DFT results

With HSE06, we obtain for Al on Zr's site next to Sc on Zr's site in monoclinic ZrO2 (space group P21/c) (charge -1, spin 1/2, about C1 symmetry, nucleus: Zr with 7 O at 2.06 to 2.31 Å, 4.01 Å from the atom with the most spin) (remark: this charge is never the stable one; the isotropic part is numerically unsure by about 3 MHz; the isotropic part lacks core polarization) an isotropic component of the ⁹¹Zr hyperfine tensor of -0.54 MHz.